r²SCAN run on Sc₃Co₂Ni₇ [C2/m], neutral antisite cobalt on the nickel sublattice (6-fold site), cell size N_atoms = 36 finished: density of states within about 0.4 eV of the Fermi level = 0.829 states/eV per atom, spin polarisation near the Fermi level = -43.54 %, net spin moment of the cell = 14.3 μB, largest spin moment on one atom = 1.747 μB